crystal	symmetry	case	functional	result
ZrIrSb	F-43m	no spin	r2SCAN meta-GGA	volume per atom 21 Å³ per atom
BaCuAs	P63/mmc	(10-11) surface	r2SCAN+rVV10	γ$_{surf}$ 0.8 J/m^2
Si: the Si(001) surface with 2 P, 1 Si and 1 H added, structure 72fc1e	-	-	PBEsol	relative energy (starting structure = 0) -0.30 eV
BaPdHg	P6$_{3}$/mmc	-	r2SCAN meta-GGA	magnetization M 0.0 μB per atom